DFT results

crystal  symmetry  system  functional  remark  result
Ta<sub>3</sub>Nb<sub>3</sub>AsP<sub>5</sub>  No. 8  -  PET-MAD-S 1.6 (machine-learned potential)  -  bulk modulus B 169 GPa
BaSrSb<sub>4</sub>O<sub>12</sub>  No. 10  (001)-plane biaxial strain: -2.25%  MACE-MPA-0 (machine-learned potential)  -  E<sub>strained</sub> − E<sub>unstrained</sub> 13.68 meV per atom; average in-plane stress (σ<sub>xx</sub> + σ<sub>yy</sub>)/2 (tensile > 0) -6.249 GPa
TiIn  No. 166  -  MACE-MPA-0 (machine-learned potential)  -  V/N 19.9 Å³/atom
GeSiCSn  No. 25  pressure: 3 GPa  GGA-PBEsol  -  cell length a 3.204 Å; b-axis length 3.936 Å; lattice parameter c 5.484 Å; theoretical density 5.556 g cm⁻³; mean nearest-neighbour (NN) spacing 2.093 Å; smallest first-neighbour distance of carbon 1.888 Å
ZnSbBiSe  No. 129  pressure: 3 GPa  CHGNet 0.3.0 (machine-learned potential)  -  V/N 24.5 Å³/atom
InAl<sub>2</sub>P<sub>2</sub>As  No. 44  -  GGA-PBEsol  without LO-TO splitting  highest-frequency Γ mode without LO–TO splitting 429 cm^-1
HgZnTe2  P-4m2  -  LDA  -  V/N 30.5 Å³/atom
GeO2  P42/mnm  on the lattice of TiO2  GGA-PBE  -  mean nearest-neighbour (NN) spacing 1.934 Å; mean bond length between the Ge site and its 6 nearest neighbours 1.971 Å
GeSi<sub>5</sub>C<sub>6</sub>  No. 157  biaxially strained by +1% in the (10-10) plane, cell otherwise fixed  LDA  -  hole effective mass (harmonic mean over directions) 0.686 m₀; E<sub>strained</sub> − E<sub>unstrained</sub> 3.745 meV per atom; average in-plane stress (σ<sub>xx</sub> + σ<sub>yy</sub>)/2 (tensile > 0) 5.707 GPa
Zr<sub>3</sub>Si<sub>5</sub>C<sub>8</sub>  No. 81  (100)-plane biaxial strain: +0.5%  MS2  -  V/N 12.4 Å³/atom
AlBNAs  No. 156  -  r²SCAN  -  calculated VBM–CBM gap 0.81 eV
CdPtH<sub>6</sub>  No. 148  -  HSE06@PBE  -  calculated smallest direct gap 3.322 eV